Computed values

crystal & case & method & remark & C_Q (e²qQ/h) of ¹⁷O [MHz] & asymmetry ηQ of the quadrupole coupling tensor \\
\hline
a-InGaZnO4 (low density, 5.24 g/cc) & O atom (bonded to 2 In and 1 Zn; 2.90 Å from the defect) at an O vacancy holding one H (charge +1; as H on metal; the missing O was bonded to 1 In, 2 Ga and 1 Zn; nearest metals Ga at 2.0 Å, Ga at 2.0 Å, Zn at 2.1 Å, In at 2.4 Å and Zn at 3.7 Å) & DFT-r2SCAN & such values missed their lab check; a learned potential made the glass; the structure isn't a minimum in HSE06 & 3.94 & 0.56 \\